Within ωB97M-V//PBE0-D3(BJ), the gas-phase reaction CH3CH(CH3)NHCCH → CH3CHCH2 + CHCNH2 (remark: this method missed its lab check on main-group barriers) is found to have an activation enthalpy at 298 K (one step) of 289.5 kJ/mol.
the gas-phase reaction Ni(MeCp)2 + NH3 → Ni(MeCp)(NH2) + MeCpH was studied in ωB97M(2)//PBE0-D3(BJ) (remark: not checked against measurements; the barrier from the reactants' complex may be much higher), where its one-step enthalpic barrier at 298 K, measured from the isolated reactants equals 165.1 kJ/mol.
Within r2SCAN-D4//ωB97X-D3(BJ), the gas-phase protolysis Ni(CH2CHCH2)Cp + CH3OH → Ni(CH3O)Cp + CH3CHCH2 (remark: the same calculation in ωB97M-V missed its lab check on activation energies) is found to have a H(TS) − H(separated reactants) at 298 K on the triplet (S = 1) surface of 73.2 kJ/mol.
Within PBE0-D3(BJ)//ωB97X-D3(BJ), the gas-phase abstraction Ru(C6H6)(chd) + CH3 → Ru(cyclo[CH2CHCHCHCHCH])(C6H6) + CH4 (chd: 1,3-cyclohexadiene) (remark: the same calculation in ωB97M-V missed its lab check on activation energies) is found to have a ΔH‡(298 K) relative to separated reactants on the doublet surface of 18.3 kJ/mol.
Within ωB97M-V//PBE0-D3(BJ), the gas-phase reaction BH2(NEtMe) → BH2(NHMe) + C2H4 (remark: not checked against measurements) is found to have an enthalpy of activation at 298 K (one step) of 364.9 kJ/mol, an activation Gibbs energy ΔG‡ at 298 K and 1 bar for a single step of 361 kJ/mol, an activation Gibbs energy ΔG‡ at 500 K and 1 bar for a single step of 358 kJ/mol and an activation Gibbs energy ΔG‡ at 700 K and 1 bar for a single step of 354 kJ/mol.
Within r2SCAN-D4//PBE0-D3(BJ), the gas-phase reaction PdCp(allyl) + H2O → PdCp(OH) + propene (remark: not checked against measurements; the saddle lies below the separated products; the products need a change of spin; the barrier from the reactants' complex may be much higher) is found to have a one-step enthalpic barrier at 298 K, measured from the isolated reactants of 75.7 kJ/mol.
Within r2SCAN-D4//PBE0-D3(BJ), the gas-phase reaction Sn(NEtMe)4 → SnH(NEtMe)3 + MeN=CHMe (remark: not checked against measurements) is found to have an enthalpy of activation at 298 K (one step) of 192.7 kJ/mol.
Within PBE0-D3(BJ), the gas-phase reaction AsH2(OEt) → AsH + EtOH (remark: not checked against measurements; the products need a change of spin) is found to have an enthalpy of activation at 298 K (one step) of 205.5 kJ/mol and a Δ‡S (one step, 298 K, 1 bar) of 7 J/(mol K).
the gas-phase reaction Ta(OMe)5 + H2S → Ta(OMe)4(SH) + MeOH was studied in r2SCAN-D4//PBE0-D3(BJ) (remark: not checked against measurements; the saddle lies below the separated products; the barrier from the reactants' complex may be much higher), where its one-step enthalpic barrier at 298 K, measured from the isolated reactants equals -7.1 kJ/mol.
the gas-phase abstraction pathway from HfCl4 + H to HfCl3 + HCl was studied in ωB97M-V//ωB97X-D3(BJ) (remark: this method missed its lab check on activation energies; strong spin-orbit coupling is left out), where its ΔH‡(298 K) relative to separated reactants on the doublet surface equals 70.0 kJ/mol.
the bimolecular gas-phase insertion step SiCl2 + SiH3N(CH3)2 → CH3N(CH3)SiH2SiHCl2 was studied in r2SCAN-D4//ωB97X-D3(BJ) (remark: the same calculation in ωB97M-V missed its lab check on activation energies), where its ΔH‡ (298 K, singlet path, vs. separated reactants) equals 3.6 kJ/mol.
the gas-phase reaction MoOF4 + Si(OH)2(OSiH3)2 → MoO(OSi(OH)(OSiH3)2)F3 + HF (second reactant: a molecular model of a geminal silanol; surface modeled: silica) was studied in PW6B95-D3(BJ)//ωB97X-D3(BJ) (ωB97X-V for some structures) (remark: not checked against measurements), where its ΔH‡ (298 K, singlet path, vs. separated reactants) equals 5.6 kJ/mol.
Within ωB97M(2)//PBE0-D3(BJ), the gas-phase reaction AlH2(iPr-amd) → AlH2(CH3) + CH3CH(CH3)NCNCH(CH3)CH3 (iPr-amd: N,N'-diisopropylacetamidinate) (remark: the same calculation in ωB97M-V missed its lab check on main-group barriers; the saddle lies below the separated products; a bond opens before this saddle, over an unknown barrier) is found to have an activation enthalpy at 298 K (one step) of 252.7 kJ/mol.
the gas-phase reaction Y(EtCp)3 + NH3 → Y(EtCp)2(NH2) + EtCpH was studied in r2SCAN-D4//PBE0-D3(BJ) (remark: not checked against measurements; the saddle lies below the separated products; the barrier from the reactants' complex may be much higher), where its one-step enthalpic barrier at 298 K, measured from the isolated reactants equals 38.2 kJ/mol.
Within PBE0-D3(BJ), the gas-phase reaction Ta(NMe2)5 + HF → TaF(NMe2)4 + HNMe2 (remark: not checked against measurements; the reactants first form a complex; the barrier from the reactants' complex may be much higher) is found to have a one-step enthalpic barrier at 298 K, measured from the isolated reactants of -42.3 kJ/mol and a single-step activation entropy from isolated reactants at T = 298 K, p = 1 bar of -142 J/(mol K).
the gas-phase reaction Pt(MeCp)Me3 + H2 → Pt(MeCp)HMe2 + CH4 was studied in ωB97M-V//PBE0-D3(BJ) (remark: not checked against measurements; oxidative addition wasn't searched), where its one-step enthalpic barrier at 298 K, measured from the isolated reactants equals 187.7 kJ/mol, its activation Gibbs energy ΔG‡ at 298 K and 1 bar for a single step, with separated reactants as the zero of energy equals 222 kJ/mol, its activation Gibbs energy ΔG‡ at 500 K and 1 bar for a single step, with separated reactants as the zero of energy equals 247 kJ/mol and its activation Gibbs energy ΔG‡ at 700 K and 1 bar for a single step, with separated reactants as the zero of energy equals 272 kJ/mol.
the exchange reaction TiBr4(g) + SiH2Cl2(g) → TiBr3Cl(g) + SiH2BrCl(g) was studied in ωB97M-V//ωB97X-D3(BJ) (remark: not checked against measurements), where its ΔH‡ (298 K, singlet path, vs. separated reactants) equals 104.1 kJ/mol.
Within ωB97M(2)//PBE0-D3(BJ), the gas-phase reaction Zr(NMe2)3(NiPr2) → ZrH(NMe2)3 + iPrN=CMe2 (remark: not checked against measurements; the saddle lies below the separated products) is found to have an enthalpy of activation at 298 K (one step) of 152.7 kJ/mol.
Within PW6B95-D3(BJ)//ωB97X-D3(BJ), the gas-phase conversion of InCl3 to InCl2I via protonolysis by HI with release of HCl (remark: the same calculation in ωB97M-V missed its lab check on activation energies) is found to have a ΔH‡ (298 K, singlet path, vs. separated reactants) of -18.9 kJ/mol.
the gas-phase reaction Al(CH3CH(CH2)CH3)Cl2 → AlHCl2 + CH3C(CH2)CH3 was studied in optB88-vdW//PBE0-D3(BJ) (remark: the same calculation in ωB97M-V missed its lab check on main-group barriers; the saddle lies below the separated products), where its activation enthalpy at 298 K (one step) equals 100.5 kJ/mol.
Within r2SCAN-D4//ωB97X-D3(BJ), the gas-phase reaction MoOF4 + Si(NH2)(OSiH3)3 → Mo(OSi(OSiH3)3)(NH2)F4 (second reactant: a molecular model of an amino group on oxide; surface modeled: silicon oxynitride) (remark: not checked against measurements) is found to have a ΔH‡ (298 K, singlet path, vs. separated reactants) of 66.6 kJ/mol.
the gas-phase reaction In(NEt2)3 → In(NHEt)(NEt2)2 + C2H4 was studied in r2SCAN-D4//PBE0-D3(BJ) (remark: not checked against measurements), where its enthalpy of activation at 298 K (one step) equals 233.6 kJ/mol.
Within ωB97M-V//PBE0-D3(BJ), the gas-phase reaction SiH3(NsBu2) + HF → SiH2F(NsBu2) + H2 (remark: not checked against measurements; the barrier from the reactants' complex may be much higher) is found to have a one-step enthalpic barrier at 298 K, measured from the isolated reactants of 105.7 kJ/mol, an activation Gibbs energy ΔG‡ at 298 K and 1 bar for a single step, with separated reactants as the zero of energy of 151 kJ/mol, an activation Gibbs energy ΔG‡ at 500 K and 1 bar for a single step, with separated reactants as the zero of energy of 182 kJ/mol and an activation Gibbs energy ΔG‡ at 700 K and 1 bar for a single step, with separated reactants as the zero of energy of 213 kJ/mol.
the gas-phase ligand exchange ZrCl4 + Si2H6 → ZrHCl3 + SiH3SiH2Cl was studied in PW6B95-D3(BJ)//ωB97X-D3(BJ) (remark: not checked against measurements; the saddle lies below the separated products), where its ΔH‡ (298 K, singlet path, vs. separated reactants) equals 98.7 kJ/mol.
Within ωB97M-V//ωB97X-D3(BJ), the gas-phase silylation Cu(Me-amd) + SiH4 → Cu(SiH3) + HMe-amd (HMe-amd: N,N'-dimethylacetamidine, Me-amd: N,N'-dimethylacetamidinate) (remark: not checked against measurements) is found to have a ΔH‡ (298 K, singlet path, vs. separated reactants) of -8.9 kJ/mol.
the gas-phase reaction ZnF2 + H2O → ZnF(OH) + HF was studied in ωB97M-V//PBE0-D3(BJ) (remark: not checked against measurements; the saddle lies below the separated products; the reactants first form a complex; the barrier from the reactants' complex may be much higher), where its one-step enthalpic barrier at 298 K, measured from the isolated reactants equals -13.5 kJ/mol, its activation Gibbs energy ΔG‡ at 298 K and 1 bar for a single step, with separated reactants as the zero of energy equals 23 kJ/mol, its activation Gibbs energy ΔG‡ at 500 K and 1 bar for a single step, with separated reactants as the zero of energy equals 49 kJ/mol and its activation Gibbs energy ΔG‡ at 700 K and 1 bar for a single step, with separated reactants as the zero of energy equals 74 kJ/mol.
the gas-phase reaction SiCl4 + H2O → SiCl3(OH) + HCl was studied in ωB97M-V//PBE0-D3(BJ) in PySCF (remark: not checked against measurements; the barrier from the reactants' complex may be much higher), where its one-step enthalpic barrier at 298 K, measured from the isolated reactants equals 86.1 kJ/mol.
Within r2SCAN-D4//PBE0-D3(BJ), the gas-phase reaction Hf(tBu)Cl3 → HfHCl3 + Me2C=CH2 (remark: not checked against measurements) is found to have an enthalpy of activation at 298 K (one step) of 124.4 kJ/mol.
Within PBE0-D3(BJ)//ωB97X-D3(BJ), the gas-phase silylation Ta((CH3)3CN)(N(CH3)2)3 + SiH4 → Ta((CH3)3CN)(N(CH3)2)2(SiH3) + HN(CH3)2 (remark: not checked against measurements) is found to have a ΔH‡ (298 K, singlet path, vs. separated reactants) of 100.1 kJ/mol.
the gas-phase oxidative addition Rh(C2H4)Cp + H2O → RhH(C2H4)Cp(OH) was studied in CCSD(T)//ωB97X-D3(BJ) (remark: the same calculation in ωB97M-V missed its lab check on activation energies; its basis overbinds saddles with such heavy atoms, so the barrier is probably too low), where its ΔH‡ (298 K, singlet path, vs. separated reactants) equals 24.6 kJ/mol.
the gas-phase reaction GaCl2(NHtBu) → GaCl2(NH2) + Me2C=CH2 was studied in CCSD(T)//PBE0-D3(BJ) (remark: not checked against measurements), where its enthalpy of activation at 298 K (one step) equals 295.9 kJ/mol.
the gas-phase reaction B(NEtMe)3 → B(NHMe)(NEtMe)2 + C2H4 was studied in r2SCAN-D4//PBE0-D3(BJ) (remark: not checked against measurements), where its enthalpy of activation at 298 K (one step) equals 282.1 kJ/mol.